tetragonal KBrF [I4/mmm, No. 139] | r2SCAN+rVV10 shifted to the HSE06 gap | refractive index perpendicular to the c axis at 589 nm 1.54 | refractive index at 589 nm for light polarized along c 2.28
hexagonal Sn2Ca6Ge [P-62m, No. 189] | r2SCAN shifted to the HSE06 gap | refractive index perpendicular to the c axis at 589 nm 4.36 | refractive index at 589 nm for light polarized along c 4.09